DFT results

Within WC, Al7P3As2Sb2 (#160) (biaxial ε_∥ = -4.5%, (0001) plane) is found to have an atomic volume of 22.3 Å³ per atom.
the barium tin oxide BaSnO2 (#99) was studied in rev-vdW-DF2, where its B_0 equals 56 GPa.
Within GGA-PBEsol, ordered CaHf0.5Zr0.5O3 (#123) is found to have a m_e* of 0.50 m₀.
Within GGA-PBEsol, RhCo2Ni (Pmm2) (-1.2% uniaxial strain along [010]) is found to have a N(E) within ~0.2 eV of E_F of 1.029 states/eV per atom, a DOS spin polarization near E_F of -37.68 % and a maximum local spin moment of 1.872 μB.